Compound; Theory; Remark; Relaxed-ion inverse interface capacitance [m²/F]; Relaxed-ion EOT penalty [Å]
MgO (100) [Fm-3m]/Fe (100) [Im-3m] interface; r2SCAN+rVV10; "an idealized interface; this method failed its lab check"; -0.4; -0.1
La2O3 (0001) [P-3m1]/Pd (100) [Fm-3m] interface; r2SCAN+rVV10; "an idealized interface; this method failed its lab check"; -0.2; -0.1
HfO2 (001) [P42/nmc]/WN (10-12) [P-6m2] interface, which rearranged; r2SCAN+rVV10; "an idealized interface; this method failed its lab check"; 0.0; 0.0
LaOF (001) [P4/nmm]/Mo2N (001) [I41/amd] interface; r2SCAN+rVV10; "an idealized interface; this method failed its lab check"; 0.0; 0.0
Pnma SrHfO3(010) on Pnma SrRuO3(010); r2SCAN+rVV10; "an idealized interface; this method failed its lab check"; 0.6; 0.2
P63/mmc BN(0001) on monolayer SnS2; r2SCAN+rVV10; "an idealized interface; this method failed its lab check"; 7.7; 2.7
LaAlO3 (110) [Pm-3m]/WSi2 (001) [I4/mmm] interface, which rearranged; r2SCAN+rVV10; "an idealized interface; this method failed its lab check"; 1.2; 0.4
Fm-3m BaF2(110) on P42/mnm RuO2(100); r2SCAN+rVV10; "an idealized interface; this method failed its lab check"; -2.1; -0.7
Zr3GeO8 (001) [I-42m]/NiSi (001) [Pnma] interface; r2SCAN+rVV10; "an idealized interface; this method failed its lab check"; -2.0; -0.7
P42/nmc ZrO2(101) on graphene; r2SCAN+rVV10; "it rests on a soft mode; an idealized interface; this method failed its lab check"; 10.7; 3.7
MgAl2O4 (100) [Fd-3m]/Ag (100) [Fm-3m] interface; r2SCAN+rVV10; "an idealized interface; this method failed its lab check"; -0.6; -0.2
Pbca HfO2(010) on Im-3m Mo(100); r2SCAN+rVV10; "an idealized interface; this method failed its lab check"; -0.8; -0.3